Formula	System	Functional	Remark	Result
amorphous multicomponent oxide with In, Ga and Zn cations in a mole ratio of 3:1:1	In atom (bonded to 6 O at 2.08 to 2.32 Å) (the 3rd highest in coupling of 3 such), pristine structure from quench run 5	r2SCAN with semicore states	such values missed their lab check, which had only other elements; a learned potential made the glass	¹¹⁵In NMR quadrupolar coupling parameter C_Q -283 MHz
amorphous indium-gallium oxide (1:2 In:Ga)	In atom (bonded to 5 O and 1 H; to 7 O without the defect; 2.25 Å from the defect) at interstitial H (charge -1; as H on metal; nearest metals In at 1.7 Å, In at 2.3 Å, Ga at 3.0 Å, In at 3.1 Å and Ga at 3.1 Å)	LAK on r2SCAN geometries	such values missed their lab check, which had only other elements; a learned potential made the glass; usually not the lowest form at this charge	¹¹⁵In NMR quadrupolar coupling parameter C_Q -254 MHz
amorphous indium-zinc oxide (2:1 In:Zn)	In atom (bonded to 5 O; 2.87 Å from the defect) at interstitial H (charge -1; as H on metal; nearest metals Zn at 1.6 Å, Zn at 1.7 Å, In at 2.9 Å, In at 3.3 Å and Zn at 3.6 Å)	HSE06 on r2SCAN geometries	such values missed their lab check, which had only other elements; a learned potential made the glass; usually not the lowest form at this charge; includes a lasting rearrangement of the glass	¹¹⁵In NMR quadrupolar coupling parameter C_Q 242 MHz
amorphous multicomponent oxide with In, Ga and Zn cations in a mole ratio of 2:1:1	In atom (bonded to 6 O; 3.89 Å from the defect) at an O vacancy with one H 2.6 Å away (charge -1; as H on metal; the missing O was bonded to 2 In and 2 Zn; the metals nearest to the vacant site are Zn at 1.6 Å, In at 1.9 Å, In at 2.1 Å, Zn at 2.5 Å and Zn at 3.5 Å)	r2SCAN	such values missed their lab check, which had only other elements; a learned potential made the glass; metals trap two of the electrons, and in HSE06 such forms are almost never as stable as charge +1	¹¹⁵In NMR quadrupolar coupling parameter C_Q 243 MHz; quadrupolar asymmetry parameter η$_Q$ 0.62
amorphous indium-zinc oxide (1:1 In:Zn)	In atom (bonded to 6 O; 2.76 Å from the defect) at interstitial H (charge +1; as a hydroxyl; nearest metals Zn at 2.5 Å, Zn at 2.5 Å, Zn at 2.5 Å, In at 2.7 Å and In at 2.8 Å)	r2SCAN	such values missed their lab check, which had only other elements; a learned potential made the glass; includes a lasting rearrangement of the glass	¹¹⁵In NMR quadrupolar coupling parameter C_Q -103 MHz; quadrupolar asymmetry parameter η$_Q$ 0.87
amorphous In-Ga-Zn oxide (In:Ga:Zn = 2:3:1)	In atom (bonded to 4 O; to 5 O without the defect; 3.08 Å from the defect) at interstitial H (charge -1; as a hydroxyl; nearest metals Ga at 2.4 Å, Ga at 2.5 Å, In at 2.6 Å, Ga at 2.7 Å and In at 2.9 Å)	r2SCAN	such values missed their lab check, which had only other elements; a learned potential made the glass; it may ionize in a larger cell; metals trap two of the electrons, and in HSE06 such forms are almost never as stable as charge +1	¹¹⁵In NMR quadrupolar coupling parameter C_Q -177 MHz; quadrupolar asymmetry parameter η$_Q$ 0.56
amorphous In-Ga oxide (In:Ga = 1:1)	In atom (neighbours O at 2.06, 2.10, 2.16 and 2.21 Å; H at 1.80 Å; nearest metal Ga at 3.14 Å; 1.8 Å from the defect) at an O vacancy holding two H (charge 0; as two H on metals; the missing O was bonded to 3 In and 1 Ga; nearest metals In at 1.9 Å, In at 2.1 Å, Ga at 2.4 Å, In at 2.5 Å and In at 3.9 Å)	r2SCAN	such values missed their lab check, which had only other elements; a learned potential made the glass	¹¹⁵In NMR quadrupolar coupling parameter C_Q -183 MHz; quadrupolar asymmetry parameter η$_Q$ 0.57
amorphous In-Ga-Zn oxide (In:Ga:Zn = 5:1:6)	In atom (bonded to 5 O; 2.76 Å from the defect) at an O vacancy holding one H (charge +1; as H on metal; the missing O was bonded to 3 In and 1 Zn; nearest metals Zn at 2.0 Å, In at 2.3 Å, In at 2.4 Å, In at 2.8 Å and In at 2.8 Å)	HSE06 on r2SCAN geometries	such values missed their lab check, which had only other elements; a learned potential made the glass; the sign means little, as η is near 1	¹¹⁵In NMR quadrupolar coupling parameter C_Q -163 MHz
amorphous multicomponent oxide with In, Ga and Zn cations in a mole ratio of 2:1:2	In atom (bonded to 6 O; 3.95 Å from the defect) at two interstitial H from a split H2 (charge 0; as one H on metal and a hydroxyl; the metals nearest to either H are Zn at 1.6 Å, In at 2.7 Å, In at 2.8 Å, Zn at 2.8 Å and In at 3.1 Å)	HSE06 on r2SCAN geometries	such values missed their lab check, which had only other elements; a learned potential made the glass	¹¹⁵In NMR quadrupolar coupling parameter C_Q 177 MHz
amorphous In$_2$O$_3$ (a-In$_2$O$_3$)	In atom (neighbours O at 2.08, 2.19, 2.20, 2.24 and 2.29 Å; H at 1.90 Å; nearest metal In at 3.18 Å; 1.9 Å from the defect) at interstitial H (charge -1; as H on metal; nearest metals In at 1.9 Å, In at 2.0 Å, In at 2.9 Å, In at 3.3 Å and In at 3.4 Å)	LAK on r2SCAN geometries	such values missed their lab check, which had only other elements; a learned potential made the glass; the structure isn't a minimum in HSE06; usually not the lowest form at this charge	¹¹⁵In NMR quadrupolar coupling parameter C_Q -220 MHz; quadrupolar asymmetry parameter η$_Q$ 0.54
amorphous multicomponent oxide with In, Ga and Zn cations in a mole ratio of 1:4:1	In atom (bonded to 6 O; 3.21 Å from the defect) at interstitial H (charge -1; as a hydroxyl; nearest metals Ga at 2.5 Å, In at 2.7 Å, In at 2.8 Å, In at 3.2 Å and Ga at 3.2 Å)	HSE06 on r2SCAN geometries	such values missed their lab check, which had only other elements; a learned potential made the glass; metals trap two of the electrons, and in HSE06 such forms are almost never as stable as charge +1	¹¹⁵In NMR quadrupolar coupling parameter C_Q 228 MHz
amorphous indium-zinc oxide (1:2 In:Zn)	In atom (bonded to 4 O; to 5 O without the defect; 2.54 Å from the defect) at an O vacancy (charge +2; the missing O was bonded to 2 In and 2 Zn; nearest metals Zn at 2.2 Å, In at 2.5 Å, In at 2.6 Å, Zn at 2.7 Å and Zn at 3.1 Å)	HSE06 on r2SCAN geometries	such values missed their lab check, which had only other elements; a learned potential made the glass	¹¹⁵In NMR quadrupolar coupling parameter C_Q 265 MHz
amorphous multicomponent oxide with In, Ga and Zn cations in a mole ratio of 4:1:1	In atom (bonded to 6 O; 3.28 Å from the defect) at interstitial H (charge +1; as a hydroxyl; nearest metals In at 2.5 Å, In at 2.5 Å, In at 2.8 Å, In at 3.0 Å and In at 3.3 Å)	HSE06 on r2SCAN geometries	such values missed their lab check, which had only other elements; a learned potential made the glass	¹¹⁵In NMR quadrupolar coupling parameter C_Q -255 MHz
amorphous indium-gallium oxide (2:1 In:Ga)	In atom (bonded to 6 O at 2.08 to 2.45 Å), pristine structure from quench run 7	r2SCAN with semicore states	such values missed their lab check, which had only other elements; a learned potential made the glass	¹¹⁵In NMR quadrupolar coupling parameter C_Q 183 MHz
amorphous indium-gallium oxide (3:1 In:Ga)	In atom (bonded to 5 O; 2.75 Å from the defect) at interstitial H (charge +1; as a hydroxyl; nearest metals Ga at 2.4 Å, In at 2.6 Å, In at 2.7 Å, In at 2.8 Å and In at 3.1 Å)	HSE06 on r2SCAN geometries	such values missed their lab check, which had only other elements; a learned potential made the glass	¹¹⁵In NMR quadrupolar coupling parameter C_Q 247 MHz
amorphous multicomponent oxide with In, Ga and Zn cations in a mole ratio of 10:1:1	In atom (bonded to 5 O and 1 H; to 5 O without the defect; 1.99 Å from the defect) at an O vacancy holding one H (charge -1; as H on metal; the missing O was bonded to 3 In and 1 Zn; nearest metals In at 2.1 Å, In at 2.1 Å, Zn at 2.2 Å, In at 2.6 Å and Zn at 3.7 Å)	r2SCAN	such values missed their lab check, which had only other elements; a learned potential made the glass; it may ionize in a larger cell; metals trap two of the electrons, and in HSE06 such forms are almost never as stable as charge +1	¹¹⁵In NMR quadrupolar coupling parameter C_Q -304 MHz; quadrupolar asymmetry parameter η$_Q$ 0.14
amorphous indium-zinc oxide (5:1 In:Zn)	In atom (bonded to 6 O at 2.07 to 2.63 Å), pristine structure from quench run 4	LAK on r2SCAN geometries	such values missed their lab check, which had only other elements; a learned potential made the glass	¹¹⁵In NMR quadrupolar coupling parameter C_Q -317 MHz
amorphous InGaZnO$_4$ (a-InGaZnO$_4$)	In atom (bonded to 5 O; 3.20 Å from the defect) at an O vacancy with one H 2.2 Å away (charge -1; as H on metal; the missing O was bonded to 1 In, 1 Ga and 1 Zn; the metals nearest to the vacant site are In at 1.6 Å, Ga at 1.7 Å, Zn at 2.5 Å, Zn at 2.7 Å and Ga at 3.7 Å)	r2SCAN	such values missed their lab check, which had only other elements; a learned potential made the glass; metals trap two of the electrons, and in HSE06 such forms are almost never as stable as charge +1	¹¹⁵In NMR quadrupolar coupling parameter C_Q -224 MHz; quadrupolar asymmetry parameter η$_Q$ 0.40
amorphous indium-zinc oxide (1:5 In:Zn)	In atom (bonded to 6 O; 3.59 Å from the defect) at an O vacancy (charge +2; the missing O was bonded to 4 Zn; nearest metals Zn at 2.2 Å, Zn at 2.2 Å, Zn at 2.3 Å, Zn at 2.6 Å and In at 2.9 Å)	r2SCAN	such values missed their lab check, which had only other elements; a learned potential made the glass	¹¹⁵In NMR quadrupolar coupling parameter C_Q -113 MHz; quadrupolar asymmetry parameter η$_Q$ 0.39